DFT results

1. fcc Co: LDA mean nearest-neighbour distance 2.420 Å, unit-cell edge length a 3.422 Å, average distance from the Co site to its 12 nearest neighbors 2.420 Å; vs experiment: a = 3.552 Å (β, fcc, 298 K)
2. TiSn2S6 (titanium tin sulfide), two-dimensional (2D) nanosheet, biaxial strain ε_∥ = +0.75%: PBEsol mean nearest-neighbour distance 2.496 Å, z_max − z_min of the atomic positions 2.941 Å, shortest center-to-vertex distance in the Ti coordination polyhedron 2.448 Å, d_max from Ti to its first coordination shell 2.472 Å
3. KO4I in I41/a: PBEsol (remark: doubtful) mean nearest-neighbour distance 1.980 Å, average distance from the I site to its 4 nearest neighbors 1.822 Å
4. Na in No. 12: PBEsol (remark: doubtful) mean nearest-neighbour distance 3.703 Å, c-axis lattice parameter 9.341 Å, shortest Na nearest-neighbor distance 3.702 Å
5. ordered In2S0.5Se2.5, two-dimensional (2D) nanosheet: PBEsol mean nearest-neighbour distance 2.676 Å, z_max − z_min of the atomic positions 6.329 Å, unit-cell edge length a 3.906 Å, b lattice parameter 6.773 Å, average distance from the In site to its 6 nearest neighbors 2.758 Å
6. cubic CdF2, (111) in-plane biaxial strain of +2.4%, no out-of-plane cell relaxation: PBE mean nearest-neighbour distance 2.381 Å, shortest center-to-vertex distance in the F coordination polyhedron 2.381 Å, d_max from F to its first coordination shell 2.428 Å
7. GaCuSTe in No. 24, (010) in-plane biaxial strain of -2.4%, no out-of-plane cell relaxation: PBE mean nearest-neighbour distance 2.381 Å, shortest center-to-vertex distance in the Te coordination polyhedron 2.561 Å, d_max from Te to its first coordination shell 2.586 Å
8. Mg3Sb2 in P-3m1, on the lattice of Mg3Bi2: PBEsol mean nearest-neighbour distance 2.931 Å, average distance from the Sb site to its 7 nearest neighbors 3.013 Å
9. SnCrO5 (tin chromium oxide) in No. 6, constrained to the SnMoO5 lattice: PBEsol (remark: doubtful) mean nearest-neighbour distance 1.825 Å, average distance from the Cr site to its 6 nearest neighbors 1.888 Å
10. ordered SnTe0.5S0.5 in No. 123, constrained to the Pb2TeS lattice: PBE mean nearest-neighbour distance 3.163 Å, average distance from the Sn site to its 6 nearest neighbors 3.163 Å
11. hexagonal NiTe, (0001) in-plane biaxial strain of -1.5%, no out-of-plane cell relaxation: PBEsol mean nearest-neighbour distance 2.597 Å, shortest center-to-vertex distance in the Te coordination polyhedron 2.604 Å, d_max from Te to its first coordination shell 2.604 Å
12. Pt2Hg3Sn in R3m, on the lattice of Pt2In3Sn: PBE mean nearest-neighbour distance 2.772 Å, average distance from the Hg site to its 4 nearest neighbors 2.835 Å
13. Nb4AsP3 in C2, +2% biaxial strain in the (010) plane, other dimensions held: PBEsol mean nearest-neighbour distance 2.557 Å, shortest center-to-vertex distance in the Nb coordination polyhedron 2.536 Å, d_max from Nb to its first coordination shell 2.605 Å
14. HgZnAsI in P3m1, on the lattice of CdZnAsI: PBE+D3(BJ) mean nearest-neighbour distance 2.610 Å, mean distance between the Hg site and its first-shell neighbors 2.529 Å
15. ZrSnTe4 (zirconium tin telluride) in No. 164, (0001) in-plane biaxial strain of +1%, no out-of-plane cell relaxation: r²SCAN+D3(BJ) mean nearest-neighbour distance 2.933 Å, shortest center-to-vertex distance in the Sn coordination polyhedron 2.941 Å, d_max from Sn to its first coordination shell 2.941 Å
16. Sn3Se4Te2 in P-3m1, +2% biaxial strain in the (0001) plane, other dimensions held: PBE+D3(BJ) mean nearest-neighbour distance 2.830 Å, shortest center-to-vertex distance in the Sn coordination polyhedron 2.770 Å, d_max from Sn to its first coordination shell 2.941 Å
17. YInAlN3 (yttrium indium aluminum nitride) in No. 107, constrained to the YInGaN3 lattice: PBE mean nearest-neighbour distance 2.104 Å, average distance from the Al site to its 6 nearest neighbors 2.275 Å
18. wurtzite ZnO in P63mc, +1.6% uniaxial strain along [1-100], other dimensions held: PBE mean nearest-neighbour distance 2.010 Å, shortest center-to-vertex distance in the Zn coordination polyhedron 2.010 Å, d_max from Zn to its first coordination shell 2.017 Å
19. Ti4Al3C6 (titanium aluminum carbide) in No. 194, constrained to the Zr4Al3C6 lattice: PBEsol mean nearest-neighbour distance 2.144 Å, average distance from the Ti site to its 6 nearest neighbors 2.324 Å
20. In2MnFeO6 (indium manganese iron oxide) in No. 187, sheared by +1.12% between the [0001] and [1-100] axes: PBE mean nearest-neighbour distance 2.017 Å, shortest center-to-vertex distance in the O coordination polyhedron 1.921 Å, d_max from O to its first coordination shell 2.208 Å
21. TiCoNiSi6 (titanium cobalt nickel silicide) in No. 156, uniaxial [1-100] strain of +2%, laterally clamped: PBEsol mean nearest-neighbour distance 2.321 Å, shortest center-to-vertex distance in the Ti coordination polyhedron 2.597 Å, d_max from Ti to its first coordination shell 2.843 Å
22. ZnN2O6 in Pa-3, -4.5% biaxial strain in the (110) plane, other dimensions held: PBEsol mean nearest-neighbour distance 1.345 Å, shortest center-to-vertex distance in the N coordination polyhedron 1.252 Å, d_max from N to its first coordination shell 1.256 Å
23. WMoN2 in Pnnm, +1.6% biaxial strain in the (001) plane, other dimensions held: PBE mean nearest-neighbour distance 2.208 Å, shortest center-to-vertex distance in the Mo coordination polyhedron 2.210 Å, d_max from Mo to its first coordination shell 2.217 Å
24. Ba3In2O6 (barium indium oxide) in No. 139, (100) in-plane biaxial strain of -2.4%, no out-of-plane cell relaxation: PBEsol mean nearest-neighbour distance 2.219 Å, d_max from Ba to its first coordination shell 2.728 Å
25. HgSnNAs in R3m, on the lattice of CdSnNAs: PBEsol mean nearest-neighbour distance 2.330 Å, mean distance between the Hg site and its first-shell neighbors 2.258 Å
26. Ga3PAs2 in No. 119, constrained to the Al3PAs2 lattice: PBEsol mean nearest-neighbour distance 2.420 Å, average distance from the Ga site to its 4 nearest neighbors 2.429 Å
27. ordered Sn0.25Si0.25Ge0.5 in No. 156, (0001) in-plane biaxial strain of +3%, no out-of-plane cell relaxation: LDA mean nearest-neighbour distance 2.515 Å, shortest center-to-vertex distance in the Si coordination polyhedron 2.521 Å, d_max from Si to its first coordination shell 2.609 Å
28. YSc2Al2N5 (yttrium scandium aluminum nitride) in No. 160, (0001) in-plane biaxial strain of -3%, no out-of-plane cell relaxation: PBEsol mean nearest-neighbour distance 2.133 Å, shortest center-to-vertex distance in the Sc coordination polyhedron 2.175 Å, d_max from Sc to its first coordination shell 2.180 Å
29. InAlO3 (indium aluminum oxide) in No. 155, constrained to the InGaO3 lattice: PBEsol mean nearest-neighbour distance 2.013 Å, average distance from the Al site to its 6 nearest neighbors 1.993 Å
30. RuCoNiSi6 (ruthenium cobalt nickel silicide) in No. 44, sheared by +3% between the [100] and [001] axes: LDA mean nearest-neighbour distance 2.307 Å, shortest center-to-vertex distance in the Ni coordination polyhedron 2.314 Å, d_max from Ni to its first coordination shell 2.336 Å
31. ZrTi3Si3Ge in Pm, -4.5% biaxial strain in the (001) plane, other dimensions held: PBEsol mean nearest-neighbour distance 2.416 Å, shortest center-to-vertex distance in the Zr coordination polyhedron 2.517 Å, d_max from Zr to its first coordination shell 2.843 Å
32. SnSiO4 in I-4, +1% biaxial strain in the (110) plane, other dimensions held: PBEsol mean nearest-neighbour distance 1.686 Å, shortest center-to-vertex distance in the O coordination polyhedron 1.635 Å, d_max from O to its first coordination shell 1.636 Å